First-principles data

a learned potential (on structures that it relaxed and DFT didn't) gives OsBeSi (Fdd2) (ion: H, by: interstitial, charge: 1, directions: 1) a migration barrier for interstitial H⁺ along the easiest path, by a learned potential of 0.38 eV.